DFT results

## La5P4As, film, in (001) orientation,, roughly 11 Å in thickness, a {110} face of the cubic parent, outermost lanthanum substituted with scandium
hybrid DFT (HSE06) results
calculated band-gap energy: 0.00 eV

## tetragonal LaNiGeN [P4/nmm, No. 129], (100) facet, 5.7 Å thick film
hybrid DFT (HSE06) results
calculated band-gap energy: 0.00 eV

## orthorhombic Ba2IrPdIn4 [Amm2, No. 38], (010) facet, 11.3 Å thick film
hybrid DFT (HSE06) results
calculated band-gap energy: 0.00 eV

## AgCu4Al2, film, in (100) orientation,, ~8 Å thick, indexed on the ordered crystal's axes, outermost Ag replaced by Ir
hybrid DFT (HSE06) results
calculated band-gap energy: 0.00 eV

## CaScAu4, (110) film, about 10 Å thick, with Pd for the outermost Au
hybrid DFT (HSE06) results
calculated band-gap energy: 0.00 eV

## rhombohedral NiSnBi [R-3m, No. 166], (11-20) facet, 4.2 Å thick film
hybrid DFT (HSE06) results
remark: doubtful
calculated band-gap energy: 0.22 eV

## monoclinic PbSnSTe [P2_1/m, No. 11]
hybrid DFT (HSE06) results
calculated band-gap energy: 0.83 eV

## CaTcF6 [Fm-3m], (001) surface, 8.3 Å film
HISS+SOC results
calculated band-gap energy: 0.00 eV

## tetragonal WSi [P4/nmm, No. 129]
hybrid DFT (HSE06) results
calculated band-gap energy: 0.00 eV

## CoRu5Ni2Cu6 [Amm2]
DFT-PBEsol results
calculated band-gap energy: 0.00 eV

## trigonal BaLa2Co [P-3m1, No. 164]
TASK results
calculated band-gap energy: 0.00 eV

## monoclinic CrP2 [C2/m, No. 12]
DFT (LDA) results
calculated band-gap energy: 0.00 eV